DFT-r2SCAN run on LaSc2Ni (P4/mmm) finished: lattice constant a = 3.262 Å, lattice constant c = 8.591 Å, density = 5.223 g/cm³, mean distance to the nearest neighbour = 2.869 Å, shortest distance between two atoms = 2.738 Å
B3LYP run on Zn4SSe3 (Amm2), Cd substituting for Zn (Cd_Zn) (next to 4 Se), 1 in 16 finished: calculated widest gap near the Fermi level = 2.627 eV, calculated gap between filled and empty levels = 2.627 eV
DFT-r2SCAN run on ZrMoSe4, Bi substituting for Se (Bi_Se) (next to 2 Mo and 1 Zr) in a sheet, 1 in 24 (remark: doubtful: a missing or small moment may come from starting with too little spin, or none) finished: work function = 5.73 eV
WC run on Al4PAsSb2 (Amm2) finished: energy of formation = -0.30 eV per atom
DFT-HSE06 run on SrCuO2 (Cmcm), N substituting for O (3-fold site), 1 in 16 (remark: doubtful: it includes the strain energy of another functional's geometry) finished: substitution energy = 3.47 eV
DFT-r2SCAN run on Co4ZnSi3 (R3), neutral Zn on the Co site (Zn_Co) (next to 6 Co, 5 Si and 2 Zn), 32-atom cell finished: density of states within about 0.4 eV of the Fermi level = 0.279 states/eV per atom, spin polarisation near the Fermi level = -22.22 %, net spin moment of the cell = 7.001 μB, largest spin moment on one atom = 0.818 μB
vdW-DF2 run on Co2NiCu2 (10-11) (R-3m), 4.3 Å film finished: net moment = 0.85 μB per atom
r²SCAN+D3(BJ) run on In4PAs2Sb (P-4m2), neutral Sb self-interstitial (Sb_i), 32-atom cell, from the pure elements (remark: doubtful) finished: defect formation energy = 3.16 eV
DFT-PBEsol run on W4MoO12 (I4/mmm), neutral O interstitial, 34-atom cell, from the pure elements finished: defect formation energy = -1.07 eV
r²SCAN+D3(BJ) run on 4Ha-tantalum diselenide finished: lattice constant a = 3.449 Å, lattice constant c = 25.65 Å, density = 8.521 g/cm³, mean distance to the nearest neighbour = 2.591 Å, mean spacing of the layers = 6.412 Å [measured: a = 3.436 Å (4Ha), density = 8.665 g/cm³ (4Ha)]
DFT-r2SCAN run on hcp iron, substitutional Si atom (Si_Fe), 1 in 36 (remark: doubtful: the cells may be in different spin or electronic states, so their differences needn't come from the stated change) finished: net spin moment of the cell = 88.75 μB
PBEsol+DMFT run on PdGaO2 (R-3m), (11-20) surface, 7.3 Å film finished: largest lasting moment of a d shell in the paramagnet = 0.179 μB, largest instantaneous moment of a d shell = 0.914 μB, mass enhancement of the quasiparticles = 1.487
DFT-HSE06 run on RbMgAuTe2 (Cmme) (remark: doubtful) finished: mean electron mass = 0.33 electron masses
DFT-PBEsol run on AuCu2Zn, slab cut parallel to the (100) plane, about 8 Å thick, with Ag for the outermost Au (remark: doubtful) finished: density of states within about 0.2 eV of the Fermi level = 0.306 states/eV per atom
DFT (LDA) run on Au (Fm-3m), Zr substituting for Au, 1 in 27 (remark: doubtful: it includes the strain energy of another functional's geometry) finished: substitution energy = -1.64 eV
DFT-HSE06 run on CoNiCu (P4/nmm) finished: net moment = 0.84 μB per atom
DFT-HSE06 run on Sc8CAs3S3 (R-3m), P substituting for As (P_As), 1 in 6 (remark: doubtful: it includes the strain energy of another functional's geometry) finished: substitution energy = -0.41 eV
AM05 run on Zr2V3Al (R-3m) finished: density of states within about 0.4 eV of the Fermi level = 1.556 states/eV per atom
DFT-r2SCAN run on ilmenite-type ZnGeO3 (R-3), (10-11) surface, 8.2 Å film finished: surface energy = 1.53 J/m²
DFT-PBEsol run on Fe2Al (P-3m1) finished: bulk modulus = 170 GPa
DFT-r2SCAN run on MoAl12 (Im-3) finished: density of states within about 0.4 eV of the Fermi level = 0.314 states/eV per atom
DFT-PBEsol run on HfZr3CN3 (P4mm), (110) surface, 4.6 Å film finished: calculated band gap = 0.00 eV
HISS run on Pt3AuZn4 (P4/mmm) finished: calculated band gap = 0.00 eV
DFT-HSE06 run on ZrRh5Al4 (101) (P4/mmm), 8.7 Å film finished: density of states within about 0.2 eV of the Fermi level = 0.292 states/eV per atom
DFT-PBEsol run on Pd5Ag, slab cut parallel to the (010) plane, about 12 Å thick, with Au for the outermost Pd finished: calculated band gap = 0.00 eV
Stillinger-Weber (force field) run on Cd5HgTe6 (C2) (remark: without LO-TO splitting) finished: top optical phonon = 201 cm⁻¹
DFT-HSE06 run on MgZn2P2 (11-20) (P-3m1), 7.8 Å film finished: surface energy = 0.81 J/m²
EV93 run on MgZn2WN4 (I-42m), Au substituting for Mg (Au_Mg), 1 in 5 finished: net spin moment of the cell = 0.997 μB, largest spin moment on one atom = 0.311 μB
HSE12s run on Rb2MgFeH6 (P-3m1) finished: calculated smallest direct gap = 4.417 eV
r²SCAN+D3(BJ)-ATM run on TiMo3Ga2C2 (P3m1) (remark: doubtful: it includes the strain energy of another functional's geometry) finished: energy of formation = -0.38 eV per atom
DFT-HSE06 run on In3AlN4 (Pm), Hg substituting for Al (Hg_Al) (site 1 of 2), 1 in 4 finished: net spin moment of the cell = 1 μB, largest spin moment on one atom = 0.330 μB
GAM run on K2PbMoWO8 (R3m) finished: hole mass (harmonic mean over directions) = 1.302 m_e, energy of mixing from K2PbMo2O8 and K2PbW2O8 in the R-3m structure = 0.084 meV/atom